Calculated properties

compound & space group & system & theory & density of states within about 0.4 eV of the Fermi level [states/eV per atom] & net spin moment of the cell [μB] & largest spin moment on one atom [μB] \\
\hline
CoPdAu$_2$In & P3m1 & indium-site silver, 1 in every 6 substituted & r2SCAN+rVV10 & 0.447 & 0.012 & 2.139 \\